crystal  symmetry  method  remark  result
MgS2  Pa-3  DFT (PBEsol)  doubtful  hole effective mass (harmonic mean over directions) 0.946 m₀
Ti2CuAl  I4/mmm  DFT (PBEsol)  -  softest optical mode frequency at q = 0 (negative if unstable) 164.2 1/cm